crystal	symmetry	system	theory	remark	VBM depth below vacuum [eV]	measured
AgHg2BSe4	I-4, #82	(102) surface, Se termination above AgHg2BSe2, from the bulk band edges	r2SCAN+rVV10	-	5.44	-
Fe2BP3O12	P6_3/m, #176	(10-12) surface, O termination above a half-occupied layer of O, a half-occupied layer of O, a half-occupied layer of O, P, P, Fe and 2 O, from the bulk band edges	r2SCAN+U	-	9.81	-
CaMoO4	I4_1/amd, #141	(110) surface, 2 O termination above CaMo, from the bulk band edges	DFT-HSE06	-	9.00	-
Au3F8	P2_1/c, #14	(10-1) surface, F termination above AuF2, F and Au, from the bulk band edges	r2SCAN+rVV10	-	8.31	-
K3O(NO2)	I4cm, #108	(110) surface, O termination above K2O2N2, from the bulk band edges	DFT-HSE06	-	3.36	-
BiCoSeO6	P-31c, #163	(10-10) surface, a half-occupied layer of Bi2O4 termination above CoSe, from the bulk band edges	DFT-HSE06	-	7.12	-
MoSeS	P-3m1, #164	(0001) surface, S termination above Mo, from the bulk band edges	r2SCAN+rVV10	-	5.55	-
Cu2InBSe4	I-4	(110) surface, ending in Se over CuIn, from the bulk band edges	DFT-r2SCAN	-	5.08	-
FeGaF6	R-3	(11-20) surface, ending in 2 F over F, from the bulk band edges	DFT-HSE06	-	12.32	-
In3PS3	Pmn2_1, #31	(010) surface, InS termination above S, InS and InP, from the bulk band edges	r2SCAN+rVV10	-	6.53	-
Cs3TbF6	Fm-3m, #225	(100) surface, a half-occupied layer of Cs termination above F, from the bulk band edges	DFT-r2SCAN	4f levels left out	6.83	-
AgInP2O7	P21/c	(100) surface, ending in O over O and P, from the bulk band edges	DFT-r2SCAN	-	7.38	-
ordered Hg0.2Cd0.8Se	R3m, #160	(01-120) surface, HgCd4Se5 termination above HgCd4Se5, from the bulk band edges	DFT-HSE06	-	6.04	-
AgZrO(AsO4)	C2/c	(11-1) surface, ending in O over Zr, from the bulk band edges	DFT-r2SCAN	-	6.64	-
GdBiO4	P21/c	(001) surface, ending in O over GdO, from the bulk band edges	DFT-r2SCAN	-	6.50	-
wurtzite GaSb	P6_3mc, #186	(11-20) surface, GaSb termination above GaSb, from the bulk band edges	r2SCAN+rVV10	-	4.47	GaSb (F-43m): ionisation energy 4.76 eV
delafossite AgInO2	-	(01-15) surface, a half-occupied layer of Ag termination above O, from the bulk band edges	DFT-HSE06	-	5.74	-
Zn2SnSiAs4	I-4	(101) surface, ending in half a plane of Zn over As, from the bulk band edges	DFT-r2SCAN	-	5.02	-
SmTiO3	Pnma	(001) surface, ending in 2 O over O, from the bulk band edges	DFT-HSE06	4f levels left out	3.64	-
Ag2InBSe4	I-4, #82	(102) surface, Se termination above Ag2InBSe2, from the bulk band edges	DFT-HSE06	-	5.96	-
Mg7NiO8	P4/mmm	(001) surface, ending in Mg2O2 over Mg2O2 and Mg2O2, from the bulk band edges	DFT-HSE06	-	5.66	-
Sr3NiPtO6	R-3c, #167	(11-20) surface, 2 Sr termination above 2 O, from the bulk band edges	r2SCAN+U	-	3.09	-
Mg2AsN3	Cmc2_1, #36	(010) surface, N termination above Mg2As, from the bulk band edges	DFT-HSE06	-	5.85	-
Ti3O3N2	Cmcm, #63	(110) surface, 2 N termination above O, from the bulk band edges	DFT-HSE06	-	6.70	-